When dicarbonyl(cyclopentadienyl)(ethyl)ruthenium adsorbed on a full inhibitor layer of acetic acid (bound by AcOH + OH* → C2H3O2* + H2O; 0.7 per nm²) on SiOCH, modeled as methylated amorphous SiO₂ with 2.8 Si-CH₃ and 1.4 OH per nm² (supercell area of 1.45 nm²) is calculated with ωB97M-V//r2SCAN+rVV10 (remark: not checked against measurements; one patch of a glass that a learned potential made; the slab may have a lower form), the molecular adsorption energy (negative if bound) is -0.63 eV.
When the gas-phase reaction Mo(OMe)4 → MoH(OMe)3 + HCHO is calculated with r2SCAN-D4//PBE0-D3(BJ) (remark: not checked against measurements; the saddle lies below the separated products; a ground state's spin is unsure; the products need a change of spin), the activation enthalpy at 298 K (one step) is 65.6 kJ/mol.
When an O atom (bonded to 2 In and 1 Ga; 3.92 Å from the defect) at interstitial H (charge +1; as a hydroxyl; nearest metals Zn at 2.4 Å, In at 2.5 Å, Zn at 2.5 Å, In at 2.6 Å and In at 2.6 Å) in a-In–Ga–Zn–O with cation ratio In:Ga:Zn = 4:2:3 is calculated with r2SCAN (remark: not checked against measurements; a learned potential made the glass; without the cell's charged background, about 0.2 eV higher per unit of positive charge; with the core hole its sign may differ), the initial-state O 1s binding-energy shift (relative to its element's mean in the defect-free film) is 0.09 eV and the initial-state O 1s binding-energy shift (relative to the same atom without the defect) is 0.08 eV.
When the gas-phase dissociation Al(NH2) → Al + NH2 is calculated with B2GP-PLYP-D3(BJ)//ωB97X-D3(BJ) (remark: not checked against measurements), the bond dissociation energy at 0 K is 4.33 eV.
When a Ga atom (bonded to 5 O; 3.67 Å from the defect) at interstitial H (charge -1; as H on metal; nearest metals Zn at 1.6 Å, Ga at 2.0 Å, Zn at 2.2 Å, Zn at 2.8 Å and Ga at 2.9 Å) in amorphous InGaZnO4 (cooled at 3 K/ps) is calculated with LAK on r2SCAN geometries (remark: such values missed their lab check; a learned potential made the glass; usually not the lowest form at this charge), the quadrupole coupling C_Q of ⁷¹Ga is 28.2 MHz.
When lanthanum and chlorine co-doped monoclinic ZrO₂ (P21/c) with cation-site and anion-site dopant fractions of 3.12% and 1.56% respectively (relaxed lattice parameters and positions (zero stress), one Zr₃₁LaO₆₃Cl SQS, no configurational averaging) is calculated with LDA (remark: not checked against measurements), the calculated band gap (counting any defect levels) is 3.6 eV.
We ran r2SCAN+rVV10 on F2 adsorbed on bare Si(100), with buckled dimers (p(2×2)) (coverage 0.85 per nm², reacted: split into 2 × F (on Si), 1 F-F bond opened) and found that its net Bader charge on the adsorbate's original atoms is -1.75 e and its vacuum level shift on adsorption is 0.30 eV.
When the elementary step RuCl₂(ads) + H(ads) → RuCl(ads) + HCl(ads) on the Al-terminated (100) surface of RuAl is calculated with r2SCAN+rVV10//rev-vdW-DF2 (remark: the same calculation in rev-vdW-DF2 missed its lab check; only an estimate, as no saddle converged), the activation barrier from the separately adsorbed reactants is 1.60 eV.